DFT results

## HfTiSe2Te2 (Pm)
r2SCAN+rVV10 results
computed bandgap energy: 0.00 eV

## O2TeY2 (I4/mmm), uniaxially strained by +1.6% along [100], zero transverse strain
hybrid DFT (HSE06) results
computed bandgap energy: 1.56 eV

## Mg2SnSiN4 (I-42m), -4.5% uniaxial strain along [100], other dimensions held
r2SCANh results
computed bandgap energy: 2.84 eV

## Br4I2InNaSr2 (P1), at 0.5 GPa
hybrid DFT (HSE06) results
computed bandgap energy: 4.08 eV

## Be2N3Sb (Cmc2_1), at 10 GPa
hybrid DFT (HSE06) results
computed bandgap energy: 3.37 eV

## Sr-Zn compound Sr2Zn3 (Immm)
hybrid DFT (HSE06) results
computed bandgap energy: 0.00 eV

## KFePb2O6 (potassium iron lead oxide) (R3)
r2SCAN+rVV10 results
remark: not the ground state
computed bandgap energy: 0.16 eV

## ordered AgGaS0.5Te1.5 (P3m1)
BEEF-vdW results
computed bandgap energy: 0.00 eV

## O8Pb6Si (F-43m)
sX-LDA results
computed bandgap energy: 2.73 eV

## AgGaHg2SSe3 (Cm)
hybrid DFT (HSE06) results
computed bandgap energy: 0.72 eV

## Br2Cl2GeIn2 (Immm)
SCAN+rVV10 results
computed bandgap energy: 2.00 eV

## Ta-Pd-Al compound TaPd2Al (Cmmm)
HISS+SOC results
computed bandgap energy: 0.00 eV

## Al2B3N4As (Imm2), on the lattice of Al2B3N4P
HISS results
computed bandgap energy: 1.53 eV

## LuSbSe (I4/mmm), on the lattice of ScSbSe
hybrid DFT (HSE06) results
computed bandgap energy: 0.00 eV

## Cl3F (Cmc21), at 6 GPa
HSE06+D3 results
computed bandgap energy: 3.79 eV

## Al7AsP2Sb4 (R3m), lattice fixed to that of Ga7P2AsSb4
hybrid DFT (HSE06) results
computed bandgap energy: 1.09 eV